1. NaTiSbO5 (space group C2/c): r2SCAN with spin–orbit coupling r2SCAN gap with the coupling 3.33 eV